Computed values

formula & case & method & remark & absolute IR intensity A per cell (E-field perpendicular to the surface) [km/mol] \\
\hline
amorphous SiO2 with 4.1 OH per nm² & band of the antisymmetric deformation of CH3 bonded to C (mixed with the scissor of CH2 bonded to two C; 2 modes per cell) at the reacting site before the step O-H* + O-Si(nPr)Cl2* → (O)2Si(nPr)Cl* + HCl (earlier: Si(nPr)Cl3 binds at O-H and loses Cl as HCl), 1.5 nm² cell & rev-vdW-DF2 & not checked against measurements; one small patch, and a learned potential made the glass & 1.8 \\